Pt3Au/Pt(111), 350 °C, 100 Pa was studied in VASP (RPBE) (remark: counted from water less hydrogen), where its energy of adsorbed O equals 1.22 eV.
Within RPBE, Os/Ru(0001) at −0.4% strain, 105 °C, 5 Pa (remark: counted from water less hydrogen) is found to have an energy of adsorbed O of 0.03 eV.
the Pt/Rh(111) surface (T = 250 °C, p = 100 Pa) was studied in RPBE (remark: counted from water less hydrogen), where its energy of adsorbed O equals 2.01 eV.
the −1% strained Os3Au/Ru(0001) surface at 10000 Pa and 300 °C was studied in RPBE (remark: counted from water less hydrogen), where its energy of adsorbed O equals -0.13 eV.
Within our DFT code (PBE), the Pt3Rh overlayer on Ir(111) (250 °C, 10000 Pa) (remark: counted from water less hydrogen) is found to have an energy of adsorbed O of 1.45 eV.
Within RPBE, Pt/Ir/Au(111) at +1.7% strain, 70 °C, 100 Pa (remark: counted from water less hydrogen) is found to have an energy of adsorbed O of 1.09 eV.
the Cu/Ni(111) surface (T = 250 °C, p = 100 Pa) was studied in our DFT code (PBE) (remark: counted from water less hydrogen), where its energy of adsorbed O equals 1.05 eV.
the Ag3Pd overlayer on Pd(111) (100 °C, 10000 Pa) was studied in our DFT code (PBE) (remark: counted from water less hydrogen), where its energy of adsorbed O equals 1.96 eV.
Os3Pd/Os(0001), 150 °C, 100 Pa was studied in our DFT code (PBE) (remark: counted from water less hydrogen), where its energy of adsorbed O equals -0.43 eV.
Cu/Ru(0001) (ε = −1%, T = 150 °C, p = 100 Pa) was studied in our DFT code (PBE) (remark: counted from water less hydrogen), where its energy of adsorbed O equals 0.70 eV.
the (0001) surface of osmium strained by +2% and held at 400 °C under a pressure of 10000 Pa was studied in RPBE (remark: counted from water less hydrogen), where its energy of adsorbed O equals -0.20 eV.
the −1.2% strained Ir3Ru/Ru(0001) surface at 10000 Pa and 160 °C was studied in our DFT code (PBE) (remark: counted from water less hydrogen), where its energy of adsorbed O equals 0.85 eV.